First-principles data

formula  case  method  remark  thermodynamic energy threshold E$_{thr}$ at 0 K [eV]
the gas-phase dissociative ionization e⁻ + NiPr2 → NiPr⁺ (rearranged) + iPr + 2 e⁻  parent molecule: diisopropylaminyl radical  CCSD(T)//ωB97X-D3(BJ)  not checked against measurements  9.61
dissociative electron ionisation of an isolated WFCl molecule giving neutral WCl, F⁺ and 2 outgoing electrons  -  r²SCAN-D4//ωB97X-D3(BJ)  not checked against measurements; includes a large, rough spin-orbit shift; a ground state's spin is unsure  23.18
formation of the CO⁺/FeH$_{2}$⁻ ion pair in electron collisions with free FeH$_{2}$(CO) molecules  -  PBE0-D3(BJ)//ωB97X-D3(BJ)  not checked against measurements; a ground state's spin is unsure  13.54
the gas-phase ion-pair formation e⁻ + SeEtF → SeF⁻ + C2H5⁺ + e⁻  -  B2GP-PLYP-D3(BJ)//ωB97X-D3(BJ)  not checked against measurements  8.53
dissociative electron attachment to gas-phase TaH$_{2}$F$_{2}$ yielding H⁻ and TaHF$_{2}$  -  CCSD(T)//ωB97X-D3(BJ)  not checked against measurements; a ground state's spin is unsure  2.32
gas-phase dissociative ionization e⁻ + SnMeI → SnMe + I⁺ + 2 e⁻  -  ωB97M-V//ωB97X-D3(BJ)  not checked against measurements  13.03
the gas-phase dissociative electron attachment e⁻ + ScOF → ScF + O⁻  -  ωB97M-V//ωB97X-D3(BJ)  not checked against measurements; spin-contaminated  5.10
gas-phase dissociative electron attachment e⁻ + SiEt(OMe) → SiEt + OCH3⁻  -  CCSD(T)//ωB97X-D3(BJ)  not checked against measurements  3.19
formation of the CO⁺/Rh(CO)$_{2}$(NO)⁻ ion pair in electron collisions with free Rh(CO)$_{3}$(NO) molecules  -  ωB97M-V//ωB97X-D3(BJ)  not checked against measurements; the double hybrid and the other functionals disagree  13.16
gas-phase ion-pair formation e⁻ + NEt2 → CH3CH2NCH2⁺ + CH3⁻ + e⁻  parent molecule: diethylaminyl radical  B2GP-PLYP-D3(BJ)//ωB97X-D3(BJ)  not checked against measurements  9.82
formation of the H$_{2}$O⁺/TiCl$_{4}$⁻ ion pair in electron collisions with free TiCl$_{4}$(OH$_{2}$) molecules  -  r²SCAN-D4//ωB97X-D3(BJ)  not checked against measurements  10.24
gas-phase ion-pair formation e⁻ + AsH2(NEtMe) → AsH2⁻ + NEtMe⁺ (rearranged) + e⁻  -  CCSD(T)//ωB97X-D3(BJ)  not checked against measurements  6.26
dissociative electron attachment to gas-phase CH$_{2}$FCH$_{2}$F yielding H⁻ and CH$_{2}$FCHF  parent molecule: 1,2-difluoroethane  ωB97M-V//ωB97X-D3(BJ)  not checked against measurements  3.42
gas-phase dissociative ionization e⁻ + cod → C8H11 (SMILES [CH]1/C=C\CC/C=C\C1) + H⁺ + 2 e⁻  parent molecule: 1,5-cyclooctadiene  ωB97M-V//ωB97X-D3(BJ)  -  17.06
gas-phase dissociative electron attachment e⁻ + TiCpBr2 → TiBr2⁻ + Cp  -  r²SCAN-D4//ωB97X-D3(BJ)  not checked against measurements; a ground state's spin is unsure  2.49
the gas-phase ion-pair formation e⁻ + SiH3(OCH2CF3) → SiH3⁺ + OCH2CF3⁻ + e⁻  -  B2GP-PLYP-D3(BJ)//ωB97X-D3(BJ)  not checked against measurements  10.29
the gas-phase ion-pair formation e⁻ + Mo(PF3)3 → Mo(PF3)2⁺ + PF3⁻ + e⁻  -  ωB97M-V//ωB97X-D3(BJ)  not checked against measurements; a ground state's spin is unsure  9.52
the gas-phase dissociative electron attachment e⁻ + Bi(OH)3 → Bi(OH)2 + OH⁻  -  CCSD(T)//ωB97X-D3(BJ)  not checked against measurements  1.64
gas-phase electron-impact dissociative ionization e + C$_{2}$HCl$_{3}$ → CCl$_{2}$CCl⁺ + H + 2e  parent molecule: trichloroethylene  B2GP-PLYP-D3(BJ)//ωB97X-D3(BJ)  this method's mean absolute error is over its lab check's limit  13.39
gas-phase dissociative ionization e⁻ + GeMe3(NEt2) → GeMe2(NEt2)⁺ + CH3 + 2 e⁻  -  r²SCAN-D4//ωB97X-D3(BJ)  not checked against measurements  8.60
dissociative electron attachment to gas-phase ScHCl$_{2}$ yielding Cl⁻ and ScHCl  -  B2GP-PLYP-D3(BJ)//ωB97X-D3(BJ)  not checked against measurements  1.75
gas-phase dissociative ionization e⁻ + Ru(acac) → Ru⁺ + acac + 2 e⁻  acac: acetylacetonato  B2GP-PLYP-D3(BJ)//ωB97X-D3(BJ)  not checked against measurements; a ground state's spin is unsure; an atom's spin-orbit lowering may be too small  10.53
gas-phase DEA reaction ReOF$_{5}$ + e⁻ → ReOF$_{4}$⁻ + F  -  ωB97M-V//ωB97X-D3(BJ)  not checked against measurements; far from the other functionals  -0.37
C$_{2}$F$_{5}$⁺ + C$_{2}$F$_{5}$ + 2e⁻ channel in electron ionization of gaseous C$_{4}$F$_{10}$  parent molecule: decafluorobutane  r²SCAN-D4//ωB97X-D3(BJ)  -  12.68
the gas-phase dissociative electron attachment e⁻ + PtBr2 → PtBr⁻ + Br  -  B2GP-PLYP-D3(BJ)//ωB97X-D3(BJ)  not checked against measurements  0.69
the gas-phase dissociative electron attachment e⁻ + MoCl(CO)2 → MoCl(CO)⁻ + CO  -  ωB97M-V//ωB97X-D3(BJ)  not checked against measurements; a ground state's spin is unsure  -0.14
gas-phase DEA reaction InHCl + e⁻ → InH⁻ + Cl  -  PBE0-D3(BJ)//ωB97X-D3(BJ)  not checked against measurements  2.40
the gas-phase dissociative electron attachment e⁻ + SiF4(PMe3) → SiF4⁻ + PMe3  -  ωB97M-V//ωB97X-D3(BJ)  not checked against measurements  0.55
gas-phase dissociative ionization e⁻ + Al(EtCp)Me → AlMe + EtCp⁺ + 2 e⁻  -  PBE0-D3(BJ)//ωB97X-D3(BJ)  not checked against measurements; a ground state's spin is unsure  9.90
the gas-phase dissociative electron attachment e⁻ + GaMe2(OH) → GaMe(OH)⁻ + CH3  -  PBE0-D3(BJ)//ωB97X-D3(BJ)  not checked against measurements  1.83
gas-phase dissociative ionization e⁻ + BH2(OEt) → BH(OEt)⁺ + H + 2 e⁻  -  CCSD(T)//ωB97X-D3(BJ)  not checked against measurements  10.58
gas-phase ion-pair formation e⁻ + AlH2(NHtBu) → AlH2⁻ + NHtBu⁺ (rearranged) + e⁻  -  r²SCAN-D4//ωB97X-D3(BJ)  not checked against measurements  8.20